triclinic Ga8SnGeO16 [P-1] ((010) in-plane biaxial strain of -3%) was studied in GFN1-xTB (tight binding) (remark: doubtful: it relaxed to a cell whose proportions differ from the given one's by over 8%), where its ΔE vs. the undeformed cell equals 9.903 meV atom⁻¹ and its mean biaxial stress (tension positive) equals -1.652 GPa.

Bi3AlO6 [Cm] was studied in PBE, where its average volume per atom equals 15 Å³/atom.